DFT-r2SCAN gives K on Ta's site in Ta4N3 in I4/mmm (vacancy-ordered rock-salt structure, the lowest of the inequivalent sites) a Bader charge on K of 0.57 e, a magnetic moment on the K atom of 0 Bohr magnetons, a relaxation volume of 6.9 Å3, a minimum K-N distance of 2.36 Å and a minimum K-Ta distance of 3.00 Å.
DFT-PBEsol gives the band of the Si-N stretch of NH2 bonded to Si (mixed with the motion of the slab's own bonds; the higher in wavenumber of 2 such; 2 modes per cell) at the reacting site before the step N-H* + N-Hf(NH2)3* → (N)2Hf(NH2)2* + NH3 (earlier: HfCl4 binds at N-H and loses Cl as HCl, then NH3 replaces the grafted group's Cl with NH2, releasing HCl (three times)) on β-Si3N4(0001) surface terminated with 6.0 NH2 and 6.0 NH per nm² (1.5 nm² cell) (remark: such values missed their lab check in r2SCAN+rVV10; less sure, as it couples to atoms that were held) an intensity-weighted centroid of the harmonic frequencies of 835 cm^-1.
DFT-r2SCAN gives interstitially incorporated Ir in amorphous Zr2Al2O7 (charge +1, mean over cells) (remark: not checked against measurements; a learned potential made the glass; a lower path may be missing) an effective migration barrier over 10 Å, measured from the lowest site of 3.88 eV.
r2SCAN+rVV10 with HSE06 band edges predicts that Fe on Bi's site in BiSbTe3 in P2/m (an ordered alloy) (remark: an unsure finite-size correction; this method missed its lab check on levels) has a zero-phonon line for electron capture in charge state 0 of 0.43 eV, a Franck-Condon shift d_FC for capture of an electron by a center of charge 0 of 0.11 eV and an emission linewidth at 300 K for electron capture by the 0 charge state of 0.18 eV.
rev-vdW-DF2 predicts that the band of the bend of OH bonded to Si (mixed with the Si-O stretch of OH bonded to Si; one mode per cell) at the reacting site before the step O-MoCl4* + N2H4 → O-MoCl3(NHNH2)* + HCl (earlier: MoCl5 binds at O-H and loses Cl as HCl) on (101) surface of α-cristobalite SiO2 with 4.9 Q³ silanols/nm² (1.6 nm² cell) (remark: such values missed their lab check in r2SCAN+rVV10) has a ν̃_harm of 877 cm^-1.
optB88-vdW//rev-vdW-DF2 gives Ni(111) with adsorbed Al(CH3)3Cl (remark: the same calculation in rev-vdW-DF2 missed its lab check; a bond is so stretched that an adsorbate may be little more than its pieces) a formation energy relative to Al(s), CH4(g), HCl(g) and H2(g) of -0.89 eV.
ωB97X-V gives the reactant complex of the gas-phase ligand exchange WOF4 + Al(CH3)2Cl → WOClF3 + Al(CH3)2F (singlet) an Al–F distance (bond formed in the reaction) of 3.76 Å and an Al-F Mayer bond order (bond formed by the reaction) of 0.00.
DFT-HSE06 gives the nitrogen-magnesium pair (N_O–Mg_Zn) in indium gallium zinc oxide in P2/m (with its cations ordered, on the O site with 2 Ga + 2 Zn neighbours at a mean 2.03 Å, net spin 1 μB at charge 0 and 0 μB at charge -1) (remark: the pair isn't bound at some charges; such barriers missed their lab check, and real ones can be far lower) an E_b,n (classical, CC diagram, q = 0 before capture) of 0.01 eV, a Marcus barrier for conduction-band electron capture by the 0 charge state of 0.01 eV, a classical hole trapping barrier from configuration-coordinate potential energy curves, defect charge -1 before capture of 0.25 eV and a Marcus barrier height for hole trapping at the defect with charge -1 of 0.16 eV.
r2SCAN molecular dynamics gives a recoiling O atom in hafnium(IV) oxide (monoclinic baddeleyite structure, axes a < b < c, β = 99°, bonded to 4 Hf, 192-atom cell at 0 K, kicked about 3° off [100], 61° from pointing at a bonded neighbour, on a line that passes 1.1 Å from the O atom 2.8 Å ahead, one trajectory after a recoil of 42.8 eV) a PKA displacement magnitude Δr(t = 2.48 fs) of 0.56 Å, a PKA displacement magnitude Δr(t = 3.97 fs) of 0.89 Å, a PKA displacement magnitude Δr(t = 5.49 fs) of 1.22 Å, a PKA displacement magnitude Δr(t = 8.14 fs) of 1.75 Å, a PKA displacement magnitude Δr(t = 12.19 fs) of 2.51 Å and a PKA displacement magnitude Δr(t = 18.66 fs) of 3.52 Å.
r2SCAN+rVV10 gives CO adsorbed on hydroxylated α-Al2O3(0001), with 5.1 terminal OH and 5.1 bridging OH per nm² (coverage 0.73 per nm², intact) a closest nonbonded contact between adsorbate C and surface H of 1.94 Å and a largest C-O bond length change upon adsorption of 0.000 Å.
r2SCAN+rVV10 gives the reaction SiH2Cl2(g) → SiH2Cl* + Cl* (dissociative adsorption; SiH2Cl goes to the N atom and Cl to the In atom) at two bonded surface atoms (bare In and bare N) on adsorbate-free InN(10-10) (1.61 nm² cell) a zero-point energy correction to the reaction energy from the separated reactants to the product of 0.03 eV.
DFT-HSE06 predicts that Y on Zr's site next to interstitial H in HfZrO4 in Pc (polar orthorhombic phase, Hf and Zr in alternate (001) planes, charge -1, spin 1/2, about C1 symmetry, nucleus: H with 1 O at 1.01 Å, 2 Hf at 2.40 to 2.41 Å, 1 Zr at 2.50 Å and 1 Y at 2.69 Å, part of the defect, 2.5 Å from the atom with the most spin) (remark: this charge is never the stable one) has a ¹H isotropic hyperfine coupling constant of 15.1 MHz, an electron–nuclear dipolar coupling A_dip of ¹H (A∥ = A_iso + 2A_dip) of 19.2 MHz, a site spin magnetisation (Voronoi-cell integration) of 0.209 electrons, a local s-channel spin population (PAW-sphere projection) of 0.005 electrons and a p-orbital spin population in the atom's PAW sphere of 0.014 electrons.
DFT-r2SCAN gives C diffusion along the Σ5 (001) twist grain boundary in bcc Mo (remark: this method missed its lab check) an activation energy for diffusion along [310] (including any defect formation energy) of 1.94 eV, an activation energy for diffusion along [-130] (including any defect formation energy) of 1.94 eV, an activation energy in the easiest direction minus the bulk value of 0.62 eV and a segregation-corrected activation energy difference, Q_gb + E_seg − Q_bulk (easiest direction) of -2.35 eV.
ωB97M-V/C-PCM//B3LYP-D4 gives the aqueous cleavage of the Si-Ge bond of SiF3-Ge(GeH3)3 (a cluster model of SiGe) by HF2⁻ (3 further explicit waters, etchant at 1 mol/L, associative path) (remark: this method missed its lab check; no saddle was found, so a constrained structure stands in for it) a ΔG‡(TS1) vs. separated reactants (Si–F formation, 25 °C) of 41.1 kJ mol⁻¹.
HSE06 on r2SCAN geometries gives a Ga atom (neighbours O at 1.81, 1.84 and 1.90 Å; H at 1.66 Å; nearest metal In at 3.06 Å; 1.66 Å from the defect) at an O vacancy holding two H (charge +2; as one H on metal and a hydroxyl; the missing O was bonded to 2 In and 2 Ga; nearest metals Ga at 1.9 Å, In at 2.2 Å, In at 2.3 Å, Ga at 3.3 Å and Ga at 3.5 Å) in amorphous InGaO_x (In/Ga = 2/1) (remark: such values missed their lab check; a learned potential made the glass) a ⁷¹Ga quadrupole coupling C_Q (eQV_zz/h) of -18.2 MHz and a quadrupolar asymmetry of 0.40.
DFT-PBEsol gives Co_3 on bare Ge(100)-p(2×2) featuring buckled surface dimers, no passivation (lowest form found, including any reaction with the surface) (remark: the same calculation in r2SCAN+rVV10 missed its lab check; may include a change of the surface itself; an atom lies within the surface; includes the cost of raising sunken adatoms to the surface; it reacts with the surface, and a lower structure may well be missing) an E_b/n relative to isolated adatoms (positive = attractive) of 0.04 eV.
r2SCAN+rVV10 gives initially bare rutile SnO2(110), after adsorbing 9.3 H per nm² (1.29 nm² cell) (remark: a rebuilt layer, which a real surface needn't reach; sensitive to the slab's thickness) a back bonds broken per computational cell of 14.
rev-vdW-DF2 gives the band of the C-C stretch of CH bonded to two C and Ru (mixed with the bend of CH bonded to two C and Ru; C-C stretch of CH2 bonded to two C; the 3rd highest in wavenumber of 4 such; one mode per cell) at the reacting site after the step Ru(EtCp)2 → C14H17Ru* + H* (Ru(EtCp)2 dissociates at a C-H bond of an ethyl's CH3) on Ir(111), with a quarter layer of O in fcc hollows (2×2) (1.0 nm² cell) (remark: not checked against measurements; the product may have lower forms) a surface-normal component of the infrared intensity per cell of 0.2 km/mol.
HSE06 on r2SCAN+rVV10 geometries gives tetragonal P42/nmc ZrO2 with Al and Ta substituting 6.25% and 6.25% of the cations, respectively (clamped to the polar phase's (001) plane at 0% biaxial strain, in its own lowest orientation, one quasi-random Zr28Al2Ta2O64 cell) (remark: the same calculation in r2SCAN+rVV10 missed its lab check) an energy referenced to the polar Pca21 film of 3.2 meV per formula unit.
DFT-HSE06 gives N on P's site next to a vacancy of Ga in zinc-blende GaP in F-43m (charge -1, spin 1, about C3v symmetry, nucleus: P with 4 Ga at 2.36 to 2.37 Å, 3.92 Å from the atom with the most spin, mean of 3 alike) (remark: the isotropic part lacks core polarization) a ³¹P principal hyperfine coupling constant (smallest in magnitude) of 4.65 MHz, a median-magnitude eigenvalue of A(³¹P) of 4.89 MHz and a ³¹P A-tensor principal component of greatest magnitude of 23.2 MHz.
r2SCAN+rVV10 predicts that the etch step (*Si)(*SiH)2SiF + F(g) → (*SiH)2SiF2 + *Si• (F• breaking the Si-Si back bond) on Si(110), with one H on each top Si atom (1.25 nm² cell) has a μ_⊥(products adsorbed) − μ_⊥(initial surface) per cell, positive toward the vacuum of -0.13 e Å.
LAK on r2SCAN geometries gives an O atom (bonded to 4 Zn; 3.97 Å from the defect) at interstitial H (charge +1; as a hydroxyl; nearest metals Zn at 2.4 Å, Zn at 2.4 Å, Zn at 2.5 Å, Zn at 2.7 Å and In at 2.7 Å) in a-In–Ga–Zn–O with cation ratio In:Ga:Zn = 1:1:4 (remark: such values missed their lab check; a learned potential made the glass) a ¹⁷O C_Q of 3.64 MHz.
PBE0-D3(BJ)/SMD//B3LYP-D4 gives the aqueous cleavage of the Si-O bond of Si(OH)3-OSO2OH (a cluster model of SiO2 in sulfuric acid) by H3PO4 with H3O⁺ (3 further explicit waters, etchant at 1 mol/L, its parts already together, an alternative to the lowest path found, associative path) (remark: this method missed its lab check) a Gibbs free energy barrier at 25 °C (largest rise from the reactants or any preceding minimum) of 48.4 kJ mol⁻¹.
PBEsol on HSE06 geometries gives cadmium substituting for gallium (Cd_Ga) in hexagonal gallium mononitride (charge 0, spin 1/2, about Cs symmetry, nucleus: Ga with 4 N at 1.94 to 1.95 Å, 1.95 Å from the atom with the most spin) a nuclear quadrupole coupling constant (NQCC) of gallium-69 of 7.79 MHz and a site spin magnetisation (Voronoi-cell integration) of 0.000 electrons.